Computed values

M'-YTaO4 (P2/c), +1% biaxial strain in the (100) plane by DFT-PBEsol → lowest zone-centre optic mode frequency (negative when imaginary) 115.2 cm^-1, average high-frequency dielectric constant 4.671, isotropically averaged refractive index n(λ → ∞) 2.161
SrCaPt3Zn (R3m), under 15 GPa by DFT-r2SCAN → lowest zone-centre optic mode frequency (negative when imaginary) 81.01 cm^-1
A15 V3Pt (Pm-3n), +1.5% uniaxial strain along [110] by DFT-r2SCAN → lowest zone-centre optic mode frequency (negative when imaginary) 87.60 cm^-1
Sr2YAuO6 (Fm-3m) by MACE-MPA-0 (machine-learned potential) → lowest zone-centre optic mode frequency (negative when imaginary) -160.0 cm^-1
CuAu2AsS4 (I-42m) by DFT-HSE06 → lowest zone-centre optic mode frequency (negative when imaginary) -48.43 cm^-1
TiNbVW (F-43m), (001) in-plane biaxial strain of -1.5% by PET-OMAD-S (machine-learned potential) → lowest zone-centre optic mode frequency (negative when imaginary) 147.1 cm^-1
9R-BaRuO3, under uniaxial strain of +0.8% in the [0001] direction by PET-MAD-S 1.6 (machine-learned potential) → lowest zone-centre optic mode frequency (negative when imaginary) 52.29 cm^-1
AlSnTe3 (P-31m), (0001) in-plane biaxial strain of +1% by rVV10 → lowest zone-centre optic mode frequency (negative when imaginary) 21.60 cm^-1
YHBrI (P63mc) by rev-vdW-DF2 → lowest zone-centre optic mode frequency (negative when imaginary) 19.02 cm^-1
VRh (Cmmm), under uniaxial strain of -0.8% in the [001] direction by SevenNet-l3i5 (machine-learned potential) → lowest zone-centre optic mode frequency (negative when imaginary) 75.75 cm^-1
BiIn2SbTe6 (Cm), [100], [010] shear strain component = +6.75% by rVV10 → lowest zone-centre optic mode frequency (negative when imaginary) 25.83 cm^-1
CaAlNi4 (F-43m), lattice fixed to that of CaMgNi4 by DFT-HSE06 → lowest zone-centre optic mode frequency (negative when imaginary) 112.3 cm^-1
wadsleyite (Mg2SiO4) by DFT-r2SCAN → lowest zone-centre optic mode frequency (negative when imaginary) 190.9 cm^-1
HfZr3Pd2 (P4mm), at 4 GPa by DFT-PBEsol → lowest zone-centre optic mode frequency (negative when imaginary) 75.63 cm^-1
Cu2HgPbS4 (I-42m), under 4 GPa by DFT-HSE06 → lowest zone-centre optic mode frequency (negative when imaginary) 41.25 cm^-1
VCrPt4 (Pmmm) by DFT-PBEsol → lowest zone-centre optic mode frequency (negative when imaginary) 73.61 cm^-1
BeAuVO4 (I-4) by DFT-PBEsol → lowest zone-centre optic mode frequency (negative when imaginary) -80.62 cm^-1
HfRu3B (Pm-3m) by HISS+SOC → lowest zone-centre optic mode frequency (negative when imaginary) 137.5 cm^-1
CoTeI (Pmmn) by rVV10 → lowest zone-centre optic mode frequency (negative when imaginary) 51.36 cm^-1
CaSn4 (I4/mmm) by DFT-HSE06 → lowest zone-centre optic mode frequency (negative when imaginary) 28.23 cm^-1
CaAuGa6 (P4/mmm) by DFT-PBEsol → lowest zone-centre optic mode frequency (negative when imaginary) 33.82 cm^-1, e-ph resistivity at room temperature (I ∥ ab) 18.67 micro-ohm cm, c-axis electron-phonon resistivity at room temperature 47.78 micro-ohm cm, electron-phonon interaction constant lambda 0.712, average distance an electron travels between collisions at room temperature 6.499 nm
PtCu2Zn3 (P4/mmm) by DFT-r2SCAN → lowest zone-centre optic mode frequency (negative when imaginary) 80.88 cm^-1
Cu5Ga (Cmmm), +2% biaxial strain in the (001) plane by HSEsol → lowest zone-centre optic mode frequency (negative when imaginary) 121.6 cm^-1
Ba3SnTi2O9 (P-3m1) by DFT-PBEsol → lowest zone-centre optic mode frequency (negative when imaginary) 85.40 cm^-1, average high-frequency dielectric constant 5.735, isotropically averaged refractive index n(λ → ∞) 2.395, refractive index difference ne − no -0.023